{"formula": "the aqueous cleavage of the Si-O bond of Si(OSiH3)(CH3)2-OSiH3 (a cluster model of a low-k organosilicate) by acid hydrolysis with H3O⁺", "case": "3 further explicit waters, etchant at 1 mol/L, associative path", "xc": "PBE0-D3(BJ)/SMD//B3LYP-D4", "remark": "this method missed its lab check; probably too high, as the hydronium must stay beside the bond", "Gibbs energy barrier at 25 °C (largest rise from the reactants or any minimum reached first) [kJ/mol]": 90.5, "log10 of the Eyring rate per bond in s⁻¹ (25 °C, 1 mol/L of etchant)": -3.1}